Crystal  Symmetry  Theory  Maximum spin magnetic moment on a single atom [μB]
hexagonal Ni$_2$LuB  No. 180  PBE  0.000